DFT results

Q: What does r2SCAN give for a regular Si-Si bond with added H and OH near the interface of SiO2 on Si0.5Ge0.5(001) strained to Si (1.6 Å into the Si0.5Ge0.5 from interface 1) (remark: one site in one model; a lower structure may be missing; its rebonding leaves an atom further out short of a bond; its depth differs with its charge; not checked against measurements)?
A: The binding energy (positive if bound) relative to a free H atom and a free OH radical (charge +1 before and after) is 6.33 eV.

Q: What does ωB97M-V/SMD//B3LYP-D4 give for the first transition state in the aqueous cleavage of the Si-O bond of Si(OH)3-OGa(OH)2(H2O) (a cluster model of a silicate of Ga) by F⁻ (3 further explicit waters, etchant at 1 mol/L, associative path; at this point: Si-F forms)?
A: The Wiberg index of the developing Si···F bond is 0.22.

Task: estimate the PBEsol result for the band of the C-H stretch of CH bonded to two C and Hf (10 modes per cell) at the reacting site after the step O-H* + HfCp2Cl2 → O-Hf(C5H5)2Cl* + HCl on α-cristobalite SiO2(101) with 4.9 single silanols per nm² (1.6 nm² cell) (remark: not checked against measurements; the product may have lower forms; rough, from few k-points).
Answer: IR intensity per cell summed over both in-plane directions 72 km/mol

Task: estimate the PBE0-D3(BJ)//ωB97X-D3(BJ) result for the gas-phase dissociative ionization e⁻ + IrCp(CO)(thf) → IrCp(thf) + CO⁺ + 2 e⁻ (thf: tetrahydrofuran) (remark: not checked against measurements; a ground state's spin is unsure).
Answer: thermochemical reaction threshold ΔE(0 K) 17.01 eV

Task: estimate the HSE06 result for Ni<sub>Sn</sub> in tetragonal rutile SnO<sub>2</sub> (charge -1, spin 3/2, about D2h symmetry, nucleus: O with 1 Ni at 2.01 Å and 2 Sn at 2.05 Å, 2.01 Å from the atom with the most spin, mean of 2 alike) (remark: the ground state is unsure).
Answer: spin-up minus spin-down p occupation in the atom's PAW sphere 0.112 electrons

Q: What does B2GP-PLYP-D3(BJ)//ωB97X-D3(BJ) give for gaseous CrCp(CO)(NO)⁺ (doublet, cation of: carbonyl(cyclopentadienyl)(nitrosyl)chromium) (remark: a ground state's spin is unsure)?
A: The sextet–doublet electronic energy difference, E(sextet) − E(doublet) is 0.36 eV.

Q: What does RPBE give for Co-vacancy-assisted migration of Co-site W in hcp Co (path: the lowest for long-range travel) (remark: this method missed its lab check)?
A: The activation energy for migration under hydrostatic strain, volume change -1.5% is 0.832 eV, the activation energy for migration under hydrostatic strain, volume change +1.5% is 0.780 eV, the E<sub>m</sub> at -2% biaxial (001) in-plane strain is 0.844 eV, the E<sub>m</sub> at +2% biaxial (001) in-plane strain is 0.744 eV, the E<sub>m</sub> under [100] uniaxial stress at -1% strain (most favourable orientation) is 0.757 eV and the E<sub>m</sub> under [100] uniaxial stress at +1% strain (most favourable orientation) is 0.766 eV.

Q: What does PBEsol give for an Al monomer on V(110)?
A: The shortest distance to an V atom at the most stable adsorption site is 2.51 Å, the vertical distance above the outermost atom of the clean surface, at the minimum-energy site is 1.94 Å, the atoms-in-molecules (AIM) charge at the lowest-energy site is 0.04 e and the adatom local spin magnetic moment, magnitude, by Hirshfeld analysis at the energetically most favourable site is 0.00 μ_B.

Task: estimate the RPBE//rev-vdW-DF2 result for the reaction MeCpH* → (MeCp)* + H* on Si-terminated ZrSi2(021) (axes c < a < b) (MeCpH: 1-methylcyclopentadiene) (remark: not checked against measurements).
Answer: reaction energy with each species adsorbed separately -0.29 eV

Task: estimate the harmonic transition-state theory on RPBE//rev-vdW-DF2 result for the H abstraction step Mo((CH<sub>3</sub>)<sub>3</sub>CN)2Cl<sub>2</sub>* → Mo(CH<sub>3</sub>C(CH<sub>2</sub>)(CH<sub>3</sub>)N)((CH<sub>3</sub>)<sub>3</sub>CN)Cl<sub>2</sub>* + H* on molybdenum(110) at an Zn precoverage of 14.3 nm⁻² (lateral cell area: 1.75 nm²) (remark: an adsorbed state may be short-lived; may be too fast, as any rise to the separated fragments isn't counted; the reactant is unbound in this method, so this means little).
Answer: log10 of the rate constant of the forward reaction in s⁻¹ at 200 °C -6.5, log10 of the rate constant of the forward reaction in s⁻¹ at 300 °C -3.2 and log10 of the rate constant of the forward reaction in s⁻¹ at 400 °C -0.9

Task: estimate the r2SCAN + one-dimensional multiphonon theory with HSE06 coupling result for a Pt<sub>Si</sub>-B<sub>Si</sub> pair in c-Si (total magnetic moment 0 μB for q = +1 and 1 μB for q = 0) (remark: other routes probably dominate; such values missed their lab check badly, and real capture can be far faster).
Answer: hole capture cross section by direct multiphonon emission at 300 K for the defect in charge state 0 1.1e-14 cm²

Task: estimate the LAK on r2SCAN geometries result for SrTiO<sub>3</sub> in the cubic Pm-3m structure with 3.7% of the Ti atoms replaced by Hf (6.2×10²⁰ cm⁻³) (periodically doped with neutral impurities, r2SCAN cell parameters from before doping, excluding SOC) (remark: not checked against measurements; forms that distort the whole host were lower).
Answer: doped-to-undoped conduction band velocity ratio at the filling level for one electron per dopant, corrected for supercell band folding 1.01, unfolded conduction band (CB) weight at the Fermi level for an electron density equal to the dopant density 82 %, Hf character of the CB (at E<sub>F</sub> for 1 e⁻ per dopant) 0.2 % and projected weight of the undoped conduction band on the atom to be replaced, at the level one electron per dopant would reach 3.6 %